First-principles data

BAs:Sn (F-43m, N_Sn = 5.7×10²⁰ cm⁻³, 1.56% of B sites), periodic arrangement of neutral dopant atoms, cell size and shape as in the undoped r2SCAN bulk
functional: r2SCAN
remark: not checked against measurements
change from spin-orbit coupling in the Fermi level's depth in the band (undoped host with as many electrons in rigid bands): -0.001 eV

γ-InSe:Br (R3m) with 2% of Se replaced by Br (3.4 × 10^20 cm^-3), bulk layered crystal, periodic array of neutral dopants, site beside 3 In (in its layer's upper half, along z), at the undoped r2SCAN+rVV10 lattice, site symmetry 3m
functional: r2SCAN on r2SCAN+rVV10 geometries
remark: not checked against measurements; another form is close in energy, and other methods may prefer it
change from spin-orbit coupling in the Fermi level's depth in the band (undoped host with as many electrons in rigid bands): -0.003 eV

InSb:Be (F-43m, N_Be = 9.0×10²⁰ cm⁻³, 6.25% of In sites), ordered neutral dopants, lattice constants fixed at pristine r2SCAN+rVV10 values
functional: r2SCAN
remark: not checked against measurements
change from spin-orbit coupling in the Fermi level's depth in the band (undoped host with as many holes in rigid bands): 0.196 eV